Simulation summary

e + PH2I → I + PH2+ + 2e (dissociative ionization, gas phase) / CCSD(T)//ωB97X-D3(BJ) (remark: not checked against measurements) / thermodynamic threshold (T = 0 K) 11.85 eV
gas-phase dissociative ionization e⁻ + Sn(CH2SiMe3)Cl3 → Sn(CH2SiMe3)Cl2⁺ + Cl + 2 e⁻ / r²SCAN-D4//ωB97X-D3(BJ) (remark: not checked against measurements) / thermodynamic threshold (T = 0 K) 11.05 eV
gas-phase dissociative electron attachment e⁻ + PCl2(NHMe) → PCl2 + NHMe⁻ / CCSD(T)//ωB97X-D3(BJ) (remark: not checked against measurements) / thermodynamic threshold (T = 0 K) 2.90 eV
electron-attachment-induced cleavage of vapor-phase CoOBr into neutral CoO and the atomic bromine anion / PBE0-D3(BJ)//ωB97X-D3(BJ) (remark: not checked against measurements) / thermodynamic threshold (T = 0 K) 0.31 eV
e + TeHCl → H + TeCl+ + 2e (dissociative ionization, gas phase) / r²SCAN-D4//ωB97X-D3(BJ) (remark: not checked against measurements) / thermodynamic threshold (T = 0 K) 11.30 eV
gas-phase ion-pair formation e⁻ + GaMe(OSiH3) → GaMe⁺ + SiH3O⁻ + e⁻ / CCSD(T)//ωB97X-D3(BJ) (remark: not checked against measurements) / thermodynamic threshold (T = 0 K) 7.82 eV
electron-attachment-induced cleavage of vapor-phase BiF2 into neutral BiF and the atomic fluorine anion / PBE0-D3(BJ)//ωB97X-D3(BJ) (remark: not checked against measurements) / thermodynamic threshold (T = 0 K) 0.49 eV
Cl⁺ fragment ion production via e⁻ + NHCl2 → NHCl + Cl⁺ + 2e⁻ in the gas phase / B2GP-PLYP-D3(BJ)//ωB97X-D3(BJ) (remark: not checked against measurements) / thermodynamic threshold (T = 0 K) 14.79 eV